{"formula": "Co₃Ti₁₅N₁₁", "sg": "P4/mmm", "xc": "DFT-r2SCAN", "width of the energy window where the principal components of Re ε differ in sign [eV]": 0.00, "C*": 9, "perceptual lightness L*": 71, "CIELAB a*": 6, "b* (yellowness/blueness)": 6, "lowest principal plasma energy [eV]": 1.32}
{"formula": "Li₁₇Mg₅Pd₇Ge₇Te₄", "sg": "R3m", "xc": "r2SCAN+rVV10", "width of the energy window where the principal components of Re ε differ in sign [eV]": 0.00, "C*": 18, "perceptual lightness L*": 48, "CIELAB a*": 4, "b* (yellowness/blueness)": -18, "lowest principal plasma energy [eV]": 0.15}
{"formula": "Sc₃S₄", "sg": "C2/m", "xc": "DFT-r2SCAN", "width of the energy window where the principal components of Re ε differ in sign [eV]": 0.18, "C*": 12, "perceptual lightness L*": 48, "CIELAB a*": -1, "b* (yellowness/blueness)": -12, "lowest principal plasma energy [eV]": 0.94}
{"formula": "GeMo₂O₆", "sg": "P4₂/mnm", "xc": "r2SCAN+rVV10", "width of the energy window where the principal components of Re ε differ in sign [eV]": 0.00, "C*": 9, "perceptual lightness L*": 48, "CIELAB a*": 6, "b* (yellowness/blueness)": -6, "solar absorptance of a flat surface [%]": 75}
{"formula": "CaSn₂S₄", "sg": "Cmmm", "xc": "r2SCAN+rVV10", "width of the energy window where the principal components of Re ε differ in sign [eV]": 0.17, "C*": 15, "perceptual lightness L*": 59, "CIELAB a*": 8, "b* (yellowness/blueness)": -12, "lowest principal plasma energy [eV]": 3.65}
{"formula": "Mg₅Hg₂Ga", "sg": "I4/mcm", "xc": "DFT-r2SCAN", "width of the energy window where the principal components of Re ε differ in sign [eV]": 0.00, "C*": 1, "perceptual lightness L*": 93, "CIELAB a*": 0.00, "b* (yellowness/blueness)": 1, "lowest principal plasma energy [eV]": 5.29}
{"formula": "Na₄SrPd", "sg": "Cmcm", "xc": "DFT-r2SCAN", "width of the energy window where the principal components of Re ε differ in sign [eV]": 0.00, "C*": 11, "perceptual lightness L*": 87, "CIELAB a*": 0.00, "b* (yellowness/blueness)": 11, "lowest principal plasma energy [eV]": 3.69}
{"formula": "CaZr₄P₅", "sg": "R3̄m", "xc": "DFT-r2SCAN", "width of the energy window where the principal components of Re ε differ in sign [eV]": 0.31, "C*": 7, "perceptual lightness L*": 66, "CIELAB a*": 1, "b* (yellowness/blueness)": -7, "lowest principal plasma energy [eV]": 1.73}